## near-interfacial (V_O + N) defect in the a-Al2O3/bixbyite In2O3(001) heterostructure, 4.7 Å from interface 1, on the bixbyite In2O3 side
HISS results
remark: one site in one model; the defect moves or rebonds away from this site; includes a wider rearrangement of the stack; not checked against measurements
binding energy relative to an isolated N atom with the Fermi level at midgap of bixbyite In2O3 (positive = bound): 2.03 eV